First-principles data

crystal, case, theory, remark, E_vac − EF [eV]
GeSc2SeTe3, "two-dimensional (2D) nanosheet, strained +0.5% along both in-plane axes", rev-vdW-DF2, doubtful, 4.87
Nb2S3Se, "sheet, +2.4% biaxial strain in its plane", PBEsol, doubtful, 6.05
SnHfSe2Te2, two-dimensional (2D) nanosheet, r2SCAN, doubtful, 5.31
Mo2Se2TeS, two-dimensional (2D) nanosheet, vdW-DF-cx, -, 5.08
SnZrSe4, "two-dimensional (2D) nanosheet, in the ZrSnS4 lattice", HSE06, doubtful: this k-mesh is coarse for a metal, 6.00
SnSSe, "two-dimensional (2D) nanosheet, in the WSSe lattice", HSEsol, doubtful: this k-mesh is coarse for a metal, 5.60
Nb2SnS6, two-dimensional (2D) nanosheet, PBE, -, 5.49
Cu2Sb2Se5, "two-dimensional (2D) nanosheet, strained -2% along both in-plane axes", PBE, -, 4.86
NiSb2Te4, "two-dimensional (2D) nanosheet, strained +3% along both in-plane axes", PBE, -, 4.39
ReTe2, two-dimensional (2D) nanosheet, revPBE, -, 3.81
Sn2Se3Te, two-dimensional (2D) nanosheet, LDA, doubtful, 5.43
MoNbS3Se, two-dimensional (2D) nanosheet, rev-vdW-DF2, doubtful, 6.18
MoNbSe2Te2, "two-dimensional (2D) nanosheet, strained -1.5% along both in-plane axes", PBEsol, doubtful, 5.03
BSb, sheet, PBEsol, -, 3.90
NbWTe4, "sheet, +2% uniaxial strain along a shortest lattice vector", revPBE, -, 4.81
SnSeTe, "sheet, on the lattice of ZrSeTe", PBE, doubtful, 5.14
Ti4SeS7, "two-dimensional (2D) nanosheet, uniaxial Δa/a0 = -0.75%, with a the shortest lattice vector", LDA, -, 5.77
WReO6, sheet, PBE, doubtful, 5.68
VTe2, two-dimensional (2D) nanosheet, r2SCAN, doubtful, 4.61
Cd3GeSSe2Te, two-dimensional (2D) nanosheet, PBE+rVV10L, doubtful, 4.48
TaHfSe2Te2, two-dimensional (2D) nanosheet, r2SCAN, doubtful, 4.43
CrSbS3, "two-dimensional (2D) nanosheet, strained +1.2% along both in-plane axes", PBEsol, doubtful, 5.06
ReMoSe4, "two-dimensional (2D) nanosheet, -0.8% in-plane uniaxial strain perpendicular to the shortest lattice vector", PBE, -, 4.30
TaBiO2Se2, two-dimensional (2D) nanosheet, PBE, doubtful, 5.57
SnHfSe2S2, two-dimensional (2D) nanosheet, TPSS, doubtful, 6.08
PbHfSe2Te2, two-dimensional (2D) nanosheet, PBE, doubtful, 4.87
ZrVS2Se2, two-dimensional (2D) nanosheet, PBEsol, doubtful, 5.42
NbWS4, sheet, WC, -, 5.93
SnTiSe4, two-dimensional (2D) nanosheet, PBE, -, 5.72
VOBr, "two-dimensional (2D) nanosheet, strained +1.5% along both in-plane axes", PBEsol, -, 5.04
NbTaPdSe6, two-dimensional (2D) nanosheet, PBE, -, 5.07
VPBr, "two-dimensional (2D) nanosheet, strained -1% along both in-plane axes", r2SCAN, doubtful, 4.06